Calculated properties

Formula; Symmetry; System; Method; Result; expt.
Mg2SiO4; P-3m1; -; RS-DDH; "theoretical largest energy gap near the Fermi level 8.509 eV; theoretical energy separation between the highest filled and lowest empty states 8.509 eV"; Mg2SiO4 (forsterite, Pnma): band gap = 8.8 eV (298 K, approximate value)
CrGe2F6; P-1; sheet, 2 layers; HSE06; ionization potential 5.31 eV; -
corundum-type divanadium trioxide (11-20) surface; -; slab thickness = 9.5 Å; r²SCAN; WF 4.08 eV; V2O3 (R-3c): work function = 4.9 eV (photoemission spectroscopy)
SbP3; R3; -; HSE06; theoretical bandgap energy 1.38 eV; -